- N$_2$* on PhEt-covered Ru(0001) (1.3 PhEt nm⁻²), 1.59 nm² cell, PhEt: ethylbenzene: rev-vdW-DF2 net Bader charge on the adsorbate -0.32 e, work function change on adsorption 0.10 eV, highest harmonic wavenumber of the adsorbate 2078 cm-1
- Mo((CH3)3CN)2 adsorbed on Mo(321): rev-vdW-DF2 net Bader charge on the adsorbate -1.33 e, work function change on adsorption (one adsorbate per 1.67 nm²) -0.79 eV, highest harmonic wavenumber of the adsorbate 3018 cm-1
- SiH$_4$ adsorbate on non-crystalline SiO$_2$ with an areal density of 4.1 Si-CH$_3$ groups per nm², adsorbed without dissociation, 0.69/nm²: r2SCAN+rVV10 (remark: one small patch, and a learned potential made the glass) net Bader charge on the adsorbate 0.02 e, vacuum level shift on adsorption 0.05 eV
- SiMe2Cl2 adsorbed on bare Rh(111), adsorbed without dissociation, 1.01/nm²: r2SCAN+rVV10 (remark: at best metastable, as a reacted form is lower in r2SCAN+rVV10) net Bader charge on the adsorbate 0.05 e, work function change on adsorption -1.56 eV
- atomic H adsorbed on Ir(111) precovered with 1.2 (MeCp) per nm², 1.61 nm² cell: rev-vdW-DF2 net Bader charge on the adsorbate -0.10 e, work function change on adsorption 0.01 eV, highest harmonic wavenumber of the adsorbate 2131 cm-1
- SH/hydroxylated α-Al$_2$O$_3$(0001), bridging OH density 15.3 nm⁻², adsorbed without dissociation, 0.73/nm²: r2SCAN+rVV10 net Bader charge on the adsorbate -0.13 e, vacuum level shift on adsorption 0.39 eV, magnitude of the adsorbate's Hirshfeld spin moment 0.78 μB
- Hf(OiPr)4 adsorbed on hydroxylated monoclinic HfO2(-111), with 2.3 terminal OH and 2.3 bridging OH per nm², adsorbed without dissociation, 0.57/nm²: r2SCAN+rVV10 net Bader charge on the adsorbate 0.04 e, vacuum level shift on adsorption -0.50 eV